DFT results

the Pb2CdSSe2 (110) surface [#107] (thickness t = 11.9 Å) was studied in HSE06, where its calculated energy band gap equals 1.11 eV.
Within rev-vdW-DF2, an indium dopant on a magnesium site (13-fold site) in Mg4Pd5Bi4 [#160] (with 6.25% indium) is found to have an electronic density of states near the Fermi level (within about 0.4 eV) of 0.343 states/eV per atom.
Within HSEsol, a cobalt dopant on a niobium site in anti-NiAs-type NbN (1 out of 24) is found to have a M_tot per cell of 3.317 μB and a largest local magnetic moment (spin contribution) of 2.334 μB.
Within HSE06, Ir substituting for Lu in LuTaO4 [P2/c] (1 in 4) is found to have a lattice parameter along the a axis of 4.910 Å, a b of 5.729 Å, a c-axis length of 5.184 Å and a relative change in mean atomic volume of -1.973 %.
Within PET-OMat-S+D3(BJ) (machine-learned potential), a sheet of InAlS3 [#36] (3-layer stack) is found to have an energy of cleavage of 0.32 J m⁻².
Within vdW-DF3-opt2, a (001) film of Au3Cu2 (film thickness ca. 13 Å, Miller indices {111} in the underlying tetragonal lattice, Ag substitution at the outermost Au positions) (remark: doubtful) is found to have an electronic density of states near the Fermi level (within about 0.2 eV) of 0.316 states/eV per atom.
Within r2SCAN+SOC, the Zr5Ru (100) surface [#12] (thickness t = 15.4 Å) is found to have a vacuum work function of 3.41 eV.
Mo substituting for Ta in TiTaCo2Al4 [Pmm2] (1 in 4) was studied in PET-OMat-S (machine-learned potential), where its substitutional energy equals -0.17 eV.